Simulation summary

r²SCAN gives an O atom (bonded to 2 In and 2 Zn; 3.06 Å from the defect) at interstitial H (charge -1; as H on metal; nearest metals Zn at 1.6 Å, Zn at 1.9 Å, Ga at 2.5 Å, Zn at 2.6 Å and Ga at 3.0 Å) in amorphous In-Ga-Zn oxide (In:Ga:Zn = 1:1:2) (remark: not checked against measurements; a learned potential made the glass; usually not the lowest form at this charge; without the cell's charged background, about 0.2 eV higher per unit of positive charge; with the core hole its sign may differ) an initial-state contribution to the O 1s binding energy shift from the average over O atoms in the defect-free film of -0.29 eV and an O 1s binding energy shift in the initial-state approximation, relative to the same atom without the defect of -0.04 eV.

r²SCAN predicts that an O atom (bonded to 3 In; to 4 In without the defect; 2.70 Å from the defect) at an O vacancy holding two H (charge +2; as one H on metal and a hydroxyl; the missing O was bonded to 2 In and 1 Zn; nearest metals Zn at 1.9 Å, In at 2.3 Å, In at 2.5 Å, Zn at 2.7 Å and In at 3.4 Å) in a-InZnO (In:Zn = 5:1) (remark: not checked against measurements; a learned potential made the glass; without the cell's charged background, about 0.2 eV higher per unit of positive charge; with the core hole its sign may differ) has an initial-state contribution to the O 1s binding energy shift from the average over O atoms in the defect-free film of -0.16 eV and an O 1s binding energy shift in the initial-state approximation, relative to the same atom without the defect of -0.13 eV.

r²SCAN gives an O atom (bonded to 1 Ga and 2 Zn; 2.79 Å from the defect) at an O vacancy holding one H (charge -1; as H on metal; the missing O was bonded to 2 Ga and 2 Zn; nearest metals Ga at 1.7 Å, Zn at 2.1 Å, Ga at 2.3 Å, Zn at 2.4 Å and Zn at 2.8 Å) in a-GaZnO (Ga:Zn = 1:1) (remark: not checked against measurements; a learned potential made the glass; it may ionize in a larger cell; metals trap two of the electrons; without the cell's charged background, about 0.2 eV higher per unit of positive charge; with the core hole its sign may differ) an initial-state contribution to the O 1s binding energy shift from the average over O atoms in the defect-free film of -0.37 eV and an O 1s binding energy shift in the initial-state approximation, relative to the same atom without the defect of 0.11 eV.

r²SCAN gives an O atom (bonded to 2 Ga and 1 Zn; 2.66 Å from the defect) at interstitial H (charge +1; as a hydroxyl; nearest metals Zn at 2.4 Å, Ga at 2.5 Å, Ga at 2.8 Å, Ga at 2.8 Å and Ga at 2.9 Å) in a-GaZnO (Ga:Zn = 2:1) (remark: not checked against measurements; a learned potential made the glass; includes a lasting rearrangement of the glass; without the cell's charged background, about 0.2 eV higher per unit of positive charge; with the core hole its sign may differ) an initial-state contribution to the O 1s binding energy shift from the average over O atoms in the defect-free film of -0.07 eV and an O 1s binding energy shift in the initial-state approximation, relative to the same atom without the defect of -0.07 eV.

r²SCAN predicts that an O atom (bonded to 1 In, 1 Ga and 2 Zn; 2.80 Å from the defect) at an O vacancy (charge +2; the missing O was bonded to 2 In, 1 Ga and 1 Zn; nearest metals In at 2.1 Å, Ga at 2.2 Å, In at 2.3 Å, Zn at 2.6 Å and In at 3.2 Å) in a-InGaZnO (In:Ga:Zn = 2:3:1) (remark: not checked against measurements; a learned potential made the glass; without the cell's charged background, about 0.2 eV higher per unit of positive charge; with the core hole its sign may differ) has an initial-state contribution to the O 1s binding energy shift from the average over O atoms in the defect-free film of 0.18 eV and an O 1s binding energy shift in the initial-state approximation, relative to the same atom without the defect of 0.29 eV.

r²SCAN gives an O atom (bonded to 1 In and 2 Ga; 2.67 Å from the defect) at an O vacancy holding one H (charge +1; as H on metal; the missing O was bonded to 3 Ga; nearest metals Ga at 1.8 Å, Ga at 1.9 Å, Ga at 2.2 Å, Ga at 3.6 Å and Ga at 3.8 Å) in a-InGaO (In:Ga = 1:5) (remark: not checked against measurements; a learned potential made the glass; without the cell's charged background, about 0.2 eV higher per unit of positive charge; with the core hole its sign may differ) an initial-state contribution to the O 1s binding energy shift from the average over O atoms in the defect-free film of -0.64 eV and an O 1s binding energy shift in the initial-state approximation, relative to the same atom without the defect of -0.02 eV.

r²SCAN predicts that an O atom (bonded to 2 In and 2 Zn; 2.67 Å from the defect) at interstitial H (charge -1; as H on metal; nearest metals Zn at 1.7 Å, In at 2.0 Å, Zn at 2.7 Å, In at 2.8 Å and Zn at 2.9 Å) in a-InZnO (In:Zn = 1:2) (remark: not checked against measurements; a learned potential made the glass; usually not the lowest form at this charge; includes a lasting rearrangement of the glass; without the cell's charged background, about 0.2 eV higher per unit of positive charge; with the core hole its sign may differ) has an initial-state contribution to the O 1s binding energy shift from the average over O atoms in the defect-free film of -0.41 eV and an O 1s binding energy shift in the initial-state approximation, relative to the same atom without the defect of -0.39 eV.

r²SCAN gives an O atom (bonded to 3 In and 1 Ga; 3.48 Å from the defect) at an O vacancy (charge 0; the missing O was bonded to 2 In and 1 Zn; nearest metals In at 2.0 Å, Zn at 2.3 Å, In at 2.6 Å, Zn at 2.6 Å and In at 3.0 Å) in a-InGaZnO (In:Ga:Zn = 2:1:3) (remark: not checked against measurements; a learned potential made the glass; it may ionize in a larger cell; with the core hole its sign may differ) an initial-state contribution to the O 1s binding energy shift from the average over O atoms in the defect-free film of -0.03 eV and an O 1s binding energy shift in the initial-state approximation, relative to the same atom without the defect of -0.18 eV.

r²SCAN predicts that an O atom (bonded to 3 In and 1 Ga; 3.51 Å from the defect) at an O vacancy with one H 4.4 Å away (charge +1; as H on metal; the missing O was bonded to 1 In and 2 Ga; the metals nearest to the vacant site are Ga at 2.1 Å, Ga at 2.5 Å, In at 2.7 Å, In at 3.1 Å and Ga at 3.2 Å) in a-InGaO (In:Ga = 2:1) (remark: not checked against measurements; a learned potential made the glass; without the cell's charged background, about 0.2 eV higher per unit of positive charge; with the core hole its sign may differ) has an initial-state contribution to the O 1s binding energy shift from the average over O atoms in the defect-free film of 0.68 eV and an O 1s binding energy shift in the initial-state approximation, relative to the same atom without the defect of 0.13 eV.

r²SCAN predicts that an O atom (bonded to 3 Ga; 3.38 Å from the defect) at an O vacancy holding one H (charge +1; as H on metal; the missing O was bonded to 1 In and 2 Ga; nearest metals Ga at 1.9 Å, Ga at 1.9 Å, In at 2.4 Å, In at 3.4 Å and Ga at 3.5 Å) in amorphous In-Ga oxide (In:Ga = 1:1) (remark: not checked against measurements; a learned potential made the glass; without the cell's charged background, about 0.2 eV higher per unit of positive charge; with the core hole its sign may differ) has an initial-state contribution to the O 1s binding energy shift from the average over O atoms in the defect-free film of 0.43 eV and an O 1s binding energy shift in the initial-state approximation, relative to the same atom without the defect of 0.04 eV.

r²SCAN predicts that an O atom (bonded to 3 In and 2 Zn; to 2 In and 2 Zn without the defect; 3.44 Å from the defect) at interstitial H (charge -1; as a hydroxyl; nearest metals Zn at 2.5 Å, Zn at 2.6 Å, In at 2.7 Å, In at 2.8 Å and In at 2.9 Å) in a-InZnO (In:Zn = 2:1) (remark: not checked against measurements; a learned potential made the glass; metals trap two of the electrons, and in HSE06 such forms are almost never as stable as charge +1; includes a lasting rearrangement of the glass; without the cell's charged background, about 0.2 eV higher per unit of positive charge; with the core hole its sign may differ) has an initial-state contribution to the O 1s binding energy shift from the average over O atoms in the defect-free film of 0.19 eV and an O 1s binding energy shift in the initial-state approximation, relative to the same atom without the defect of 0.29 eV.

r²SCAN gives an O atom (bonded to 2 Ga and 1 Zn; 3.65 Å from the defect) at an O vacancy holding two H (charge +2; as one H on metal and a hydroxyl; the missing O was bonded to 1 In, 1 Ga and 1 Zn; nearest metals Ga at 2.1 Å, Zn at 2.2 Å, In at 2.7 Å, Ga at 2.8 Å and Zn at 3.1 Å) in a-InGaZnO (In:Ga:Zn = 1:4:1) (remark: not checked against measurements; a learned potential made the glass; without the cell's charged background, about 0.2 eV higher per unit of positive charge; with the core hole its sign may differ) an initial-state contribution to the O 1s binding energy shift from the average over O atoms in the defect-free film of 0.13 eV and an O 1s binding energy shift in the initial-state approximation, relative to the same atom without the defect of 0.05 eV.

r²SCAN predicts that an O atom (bonded to 2 In and 2 Zn; 2.65 Å from the defect) at an O vacancy holding two H (charge +2; as one H on metal and a hydroxyl; the missing O was bonded to 3 In and 1 Zn; nearest metals In at 2.1 Å, In at 2.2 Å, Zn at 2.7 Å, In at 2.7 Å and Zn at 2.9 Å) in amorphous In-Ga-Zn oxide (In:Ga:Zn = 3:1:1) (remark: not checked against measurements; a learned potential made the glass; without the cell's charged background, about 0.2 eV higher per unit of positive charge; with the core hole its sign may differ) has an initial-state contribution to the O 1s binding energy shift from the average over O atoms in the defect-free film of 0.63 eV and an O 1s binding energy shift in the initial-state approximation, relative to the same atom without the defect of 0.28 eV.

r²SCAN gives an O atom (bonded to 2 In and 1 Ga; 3.61 Å from the defect) at interstitial H (charge -1; as a hydroxyl; nearest metals In at 2.5 Å, In at 2.5 Å, Ga at 2.5 Å, Ga at 2.6 Å and In at 2.6 Å) in amorphous In-Ga oxide (In:Ga = 1:2) (remark: not checked against measurements; a learned potential made the glass; metals trap two of the electrons, and in HSE06 such forms are almost never as stable as charge +1; without the cell's charged background, about 0.2 eV higher per unit of positive charge; with the core hole its sign may differ) an initial-state contribution to the O 1s binding energy shift from the average over O atoms in the defect-free film of -0.18 eV and an O 1s binding energy shift in the initial-state approximation, relative to the same atom without the defect of -0.01 eV.

r²SCAN predicts that an O atom (bonded to 3 In; to 4 In without the defect; 3.79 Å from the defect) at interstitial H (charge +1; as a hydroxyl; nearest metals In at 2.6 Å, In at 2.6 Å, Zn at 2.7 Å, Zn at 2.7 Å and In at 3.0 Å) in amorphous In-Ga-Zn oxide (In:Ga:Zn = 5:1:6) (remark: not checked against measurements; a learned potential made the glass; without the cell's charged background, about 0.2 eV higher per unit of positive charge; with the core hole its sign may differ) has an initial-state contribution to the O 1s binding energy shift from the average over O atoms in the defect-free film of -0.10 eV and an O 1s binding energy shift in the initial-state approximation, relative to the same atom without the defect of 0.03 eV.

r²SCAN gives an O atom (bonded to 2 Ga and 1 Zn; 3.78 Å from the defect) at interstitial H (charge -1; as a hydroxyl; nearest metals Ga at 2.5 Å, Ga at 2.5 Å, Ga at 2.5 Å, Zn at 2.6 Å and Ga at 3.2 Å) in amorphous Ga-Zn oxide (Ga:Zn = 5:1) (remark: not checked against measurements; a learned potential made the glass; metals trap two of the electrons; without the cell's charged background, about 0.2 eV higher per unit of positive charge; with the core hole its sign may differ) an initial-state contribution to the O 1s binding energy shift from the average over O atoms in the defect-free film of -0.38 eV and an O 1s binding energy shift in the initial-state approximation, relative to the same atom without the defect of -0.08 eV.